[HSE] monoclinic HfO2 (space group P21/c), F_O-N_O, charge +1, spin 1/2, on the O site with 3 Hf at a mean 2.08 Å and the O site with 3 Hf at a mean 2.08 Å, about C1 symmetry, nucleus: Hf with 6 O at 2.04 to 2.23 Å and 1 N at 2.12 Å, 2.12 Å from the atom with the most spin (remark: this charge is never the stable one; the isotropic part lacks core polarization): isotropic hyperfine coupling constant of ¹⁷⁷Hf = -24.4 MHz, ¹⁷⁷Hf dipolar HFC A_dip (A∥ = A_iso + 2A_dip) = -0.83 MHz